crystal  symmetry  theory  calculated band gap E$_{g}$ [eV]
ordered Ge$_{0.8}$Sn$_{0.1}$Si$_{0.1}$  Cm, monoclinic  r2SCAN  0.30